a dangling bond on an N atom bonded to two Si and one Al, near Si3N4/polar-Al0.25Ga0.75N interfaces (1.2 Å into the amorphous Si3N4 from interface 1, the metal face, (0001), of Al0.25Ga0.75N against Si3N4, total charge 0, reaction: N-H + H′2 → N-H′ + HH′) was studied in RPBE (remark: one path at one site in one model; an end point may not be fully relaxed; the path dips below its end; not checked against measurements), where its reaction energy (final less initial state) equals 0.00 eV.
an O vacancy near the interface of orthorhombic HfO2(100) on amorphous SiO2 (0.7 Å into the orthorhombic HfO2 from interface 1, total charge 0, reaction: among the atoms of the O vacancy + H2, a step that breaks O-Si and forms Hf-O and Hf-H) was studied in RPBE (remark: one path at one site in one model; the start was held apart, and is no minimum; not checked against measurements), where its reaction energy (final less initial state) equals -1.05 eV.
a dangling bond on an As atom bonded to one Al, one Ga and one In, near the interface of Al2O3 with As-terminated In0.5Ga0.5As(001) (1.0 Å into the In0.5Ga0.5As from interface 2, the lower As-terminated (001) face of In0.5Ga0.5As against Al2O3, total charge 0, reaction: As-H + H′2 → As-H′ + HH′) was studied in DFT (r2SCAN) (remark: one path at one site in one model; an end point may not be fully relaxed; not checked against measurements), where its reaction energy (final less initial state) equals 0.00 eV.
a Si dangling bond (backed by three O) near the interface of SiO2 on Si(110) (4.3 Å into the amorphous SiO2 from interface 2, total charge 0, reaction: Si• + H2 → Si-H + H) was studied in DFT (r2SCAN) (remark: one path at one site in one model; the reactants have a lower arrangement; the products have a lower arrangement; the same calculation in HSE06 missed its lab check), where its reaction energy (final less initial state) equals 0.18 eV.
Within RPBE, near-interface oxygen vacancy in a-HfO2/a-InGaZn4O7 (0.2 Å into the amorphous HfO2 from interface 1, total charge 0, reaction: the O vacancy + H2 → 2 H on its cations) (remark: one path at one site in one model; not checked against measurements) is found to have a reaction energy (final less initial state) of -1.22 eV.
a Si dangling bond back-bonded to three Si atoms near the HfO2/Si(001) interface (0.7 Å into the Si from interface 2, the lower (001) face of Si against HfO2, total charge 0, reaction: Si• + H2O → Si-OH + H) was studied in HISS (remark: one path at one site in one model; the molecule starts bonded to another atom; the released atom ends up bonded, not free; an end point may not be fully relaxed; the path dips below its end; not checked against measurements), where its reaction energy (final less initial state) equals -0.34 eV.
A Si dangling bond (backed by three Si, a centre of the Pb family) near the interface of HfO2 on SiO2 on Si(110) (0.7 Å into the Si from interface 1, the upper (110) face of Si against SiO2, total charge 0, reaction: Si• + H2 → Si-H + H) was studied in r2SCAN+rVV10 (remark: one path at one site in one model; the end was held apart, and is no minimum; the same calculation in HSE06 missed its lab check), where its reaction energy (final less initial state) equals 1.03 eV.
Within r2SCAN+rVV10, a dangling bond on an N atom bonded to three Ga, near SiO2/polar-GaN interfaces (0.9 Å into the GaN from interface 2, the N face, (000-1), of GaN against SiO2, total charge 0, reaction: N• + H2 → N-H + H) (remark: one path at one site in one model; not checked against measurements) is found to have a reaction energy (final less initial state) of -0.38 eV.
Within HISS, oxygen vacancy near the Si4O5N2/Si(001) interface (0.3 Å into the amorphous Si4O5N2 from interface 1, total charge +1, reaction: Si-H-Si → Si-Si + H on a nearby anion) (remark: one path at one site in one model; an end point may not be fully relaxed; the path dips below its start; the products have a lower arrangement; not checked against measurements) is found to have a reaction energy (final less initial state) of 1.28 eV.
Within hybrid DFT (HSE06), a Ge dangling bond back-bonded to three Ge atoms near the Al2O3/Ge(001) interface (0.7 Å into the Ge from interface 1, the upper (001) face of Ge against Al2O3, total charge +1, reaction: Ge-H → bare Ge + H in a nearby bond) (remark: one path at one site in one model; the bonds that change differ from those named; an end point may not be fully relaxed; the path dips below its start; not checked against measurements) is found to have a reaction energy (final less initial state) of 0.23 eV.
V_O near an interface of Hf0.5Zr0.5O2/SiO2/Si(001) (4.6 Å into the amorphous Hf0.5Zr0.5O2 from interface 2, the first interface of SiO2 with Hf0.5Zr0.5O2, total charge +1, reaction: H in the O vacancy → the vacancy + H on a nearby anion) was studied in HISS (remark: one path at one site in one model; an end point may not be fully relaxed; the path dips below its start; the reactants have a lower arrangement; the end differs between HSE06 and r2SCAN; not checked against measurements), where its reaction energy (final less initial state) equals 0.95 eV.
ordinary In–O bond in the vicinity of the interface of amorphous SiO2 on amorphous InGaZnO4 (1.8 Å into the amorphous InGaZnO4 from interface 1, total charge 0, reaction: among the atoms of In-O + HF, a step that breaks In-O, In-O, Zn-O, Zn-F, Zn-O and O-H and forms In-O, In-F, Zn-O, Zn-O and O-H) was studied in DFT (r2SCAN) (remark: one path at one site in one model; may include a change elsewhere in the stack; not checked against measurements), where its reaction energy (final less initial state) equals -0.08 eV.